Simulation summary

Task: estimate the DFT (r2SCAN) result for antimony on the silicon site (Sb_Si) in O₅SiW (#15) (on 1 of 4 sublattice sites).
Answer: calculated maximum gap around the Fermi energy 2.339 eV and calculated HOMO-LUMO gap 0.250 eV

Task: estimate the PBEsol+D3(BJ) result for AlP₃Si(100) (#62) (5.9 Å slab) (remark: doubtful: it includes the strain energy of another functional's geometry).
Answer: surface energy γ 0.9 J/m^2

Q: What does r2SCAN+rVV10 give for a neutral gallium-on-manganese antisite defect (Ga_Mn) (site 1 of 2) in ordered In₀.₅Ga₀.₅MnO₃ (#146) (cell size N_atoms = 40)?
A: The net spin magnetisation per cell is 28 μB and the max. atomic spin moment m_s is 4.091 μB.

Q: What does LDA+U give for neutral interstitial lanthanum (Laᵢ) in AtLaNiO₆ (#149) (cell size N_atoms = 27)?
A: The net spin magnetisation per cell is 3 μB and the max. atomic spin moment m_s is 0.867 μB.

Task: estimate the vdW-DF2 result for Fe₇Mn(100) (#139) (7.9 Å slab) (remark: doubtful: it includes the strain energy of another functional's geometry).
Answer: surface energy γ 2.2 J/m^2

Q: What does DFT-PBEsol give for a neutral vacancy on the tellurium sublattice (V_Te) (site 1 of 3) in ordered ZnSe₀.₅Te₀.₅ (#8) (36 atoms per supercell, pure elements as reference)?
A: The E_form is 2.9 eV.

Task: estimate the DFT (LDA) result for CuMoNi₂(110) (#123) (3.7 Å slab) (remark: doubtful).
Answer: vacuum work function 5.0 eV

Task: estimate the hybrid DFT (HSE06) result for AsBiLa₄Se₂ (#10).
Answer: ΔH_f -1.9 eV atom⁻¹